{"compound": "HfZrO4", "space_group": "Pc, no. 7", "system": "fluorine dopant on an oxygen site adjacent to a tantalum dopant on a hafnium site, polar orthorhombic phase, Hf and Zr in alternate (001) planes, charge -1, spin 1/2, on the O site with 2 Hf and 2 Zr at a mean 2.19 Å, about C1 symmetry, nucleus: F with 2 Zr at 2.16 to 2.33 Å, 1 Hf at 2.21 Å and 1 O at 2.47 Å, part of the defect, 3.08 Å from the atom with the most spin", "method": "DFT-HSE06", "remark": "this charge is never the stable one; in a test radical the isotropic part was over 25% off the all-electron value", "smallest-magnitude principal value of the ¹⁹F hyperfine tensor [MHz]": 14.1, "principal fluorine-19 hyperfine coupling of intermediate magnitude [MHz]": 14.2, "principal value of A(¹⁹F) with the largest magnitude [MHz]": 25.0, "core-polarization contribution to the isotropic ¹⁹F hyperfine constant [MHz]": -1.03}
{"compound": "4H-SiC", "space_group": "P63mc, no. 186", "system": "vanadium dopant on a silicon site adjacent to an interstitial fluorine atom, 4H polytype, charge -2, spin 1, on the hexagonal site of Si, about Cs symmetry, nucleus: F with 2 Si at 1.86 Å and 1 V at 1.92 Å, part of the defect, 1.92 Å from the atom with the most spin", "method": "DFT-HSE06", "remark": "in a test radical the isotropic part was over 25% off the all-electron value", "smallest-magnitude principal value of the ¹⁹F hyperfine tensor [MHz]": -5.66, "principal fluorine-19 hyperfine coupling of intermediate magnitude [MHz]": 6.15, "principal value of A(¹⁹F) with the largest magnitude [MHz]": -16.2, "core-polarization contribution to the isotropic ¹⁹F hyperfine constant [MHz]": -1.95}
{"compound": "quartz-type GeO2", "system": "fluorine dopant on an oxygen site adjacent to a fluorine dopant on an oxygen site, charge +1, spin 1/2, about C1 symmetry, nucleus: F with 1 Ge at 1.79 Å, part of the defect, 2.18 Å from the atom with the most spin", "method": "DFT-HSE06", "remark": "this charge is never the stable one; in a test radical the isotropic part was over 25% off the all-electron value", "smallest-magnitude principal value of the ¹⁹F hyperfine tensor [MHz]": 601, "principal fluorine-19 hyperfine coupling of intermediate magnitude [MHz]": 604, "principal value of A(¹⁹F) with the largest magnitude [MHz]": 1059, "core-polarization contribution to the isotropic ¹⁹F hyperfine constant [MHz]": -94.4}
{"compound": "InGaZnO4", "space_group": "P2/m", "system": "Li on Zn's site next to interstitial F, Ga and Zn ordered in rows, charge +1, spin 3/2, about C1 symmetry, nucleus: F with 1 Li at 1.87 Å, 1 Ga at 1.92 Å and 1 Zn at 1.99 Å, part of the defect, 2.32 Å from the atom with the most spin", "method": "DFT-HSE06", "remark": "in a test radical the isotropic part was over 25% off the all-electron value", "smallest-magnitude principal value of the ¹⁹F hyperfine tensor [MHz]": -3.19, "principal fluorine-19 hyperfine coupling of intermediate magnitude [MHz]": 36.3, "principal value of A(¹⁹F) with the largest magnitude [MHz]": 64.2, "core-polarization contribution to the isotropic ¹⁹F hyperfine constant [MHz]": -22.5}